letovicite (N₃H₁₃S₂O₈) by r²SCAN+rVV10 -> average volume of nitrogen atoms by Bader partitioning 14.9 Å3, average volume of hydrogen atoms by Bader partitioning 2.4 Å3, average volume of sulfur atoms by Bader partitioning 3.6 Å3, average volume of oxygen atoms by Bader partitioning 16.4 Å3